First-principles data

mono-Br-terminated Si(100)-(2×1) (one Br bonded to each dimer atom), etch step (*Si)2(*SiBr)SiBr + Br2(g) → (*Si)(*SiBr)SiBr2 + *SiBr (Br2 breaking the Si-Si back bond), 1.18 nm² slab cell | r2SCAN+rVV10 (remark: this method missed its lab check on barriers; a lower path may exist) | barrier height measured from the adsorbed state: 2.07 eV | ΔE_TS (relative to the separated reactants): 1.83 eV | reverse activation barrier, E_a,rev: 1.90 eV | overall barrier (largest rise from any state to a later one): 2.07 eV
methylated a-SiO2 (SiOCH model) with 2.8 Si-CH3 and 1.4 OH per nm², reaction O-H* + SiMe2(C2H4CF3)(NMe2) → O-SiMe2(C2H4CF3)* + HNMe2 (SiMe2(C2H4CF3)(NMe2) = (dimethylamino)dimethyl(3,3,3-trifluoropropyl)silane), in-plane cell area 1.45 nm² | ωB97M-V//r2SCAN+rVV10 (remark: r2SCAN+rVV10 missed its lab check on barriers; one patch of a glass that a learned potential made; the slab may have a lower form) | barrier height measured from the adsorbed state: 0.45 eV | saddle-point energy relative to the isolated reactants: -0.46 eV